Computed values

With SevenNet-l3i5+D3(BJ) (machine-learned potential), we obtain for Sc3SbSe2Te4 in R3m a G_Hill of 18.70 GPa, an E_VRH of 48.34 GPa, a c11 of 70.55 GPa, a c12 of 24.33 GPa, a c13 of 26.24 GPa and a c33 of 56.12 GPa.
Calculations on ordered Cd0.5Hg0.5S0.5Te0.5 in Cm, No. 8 with PET-OMAD-S (machine-learned potential) yield a G_Hill of 14.05 GPa, an E_VRH of 38.37 GPa, a Voigt-Reuss-Hill Poisson ratio ν_VRH of 0.366, a longitudinal wave velocity of the polycrystalline aggregate of 3.154 km/s, an aggregate shear-wave velocity VS of 1.451 km/s and a θD from elastic constants of 157.7 K.